Computed values

Al4BSb5 in No. 160 by DFT-LDA => volume per atom 26 Å3/atom
GaAlSeS in No. 156, -1% biaxial strain in the (0001) plane by rev-vdW-DF2 => volume per atom 23 Å3/atom
In3AlP3Bi in No. 160 by r²SCAN => volume per atom 27 Å3/atom
Ca3PBr3 in No. 221, -1% uniaxial strain along [001] by r²SCAN => volume per atom 29 Å3/atom
Y2PdTe in R3m by GGA-PBEsol => volume per atom 26 Å3/atom
Ga2B2AsSb3 in No. 160 by r²SCAN => volume per atom 22 Å3/atom
SnSi7 (tin silicide) in No. 146, +4.5% biaxial strain in the (0001) plane by SCAN0 => volume per atom 21 Å3/atom
AlGeTe2 in No. 166 by vdW-DF => volume per atom 29 Å3/atom
Ca2SnSiAs4 in I-4 by PET-OMAD-S (machine-learned potential) => volume per atom 26 Å3/atom
InAlPAs in No. 160, -0.5% biaxial strain in the (0001) plane by r²SCAN => volume per atom 24 Å3/atom
Ca2AgAl7 intermetallic in No. 99 by r2SCAN+SOC => volume per atom 21 Å3/atom
Li2SiS3 in No. 36 by DFT-LDA => volume per atom 19 Å3/atom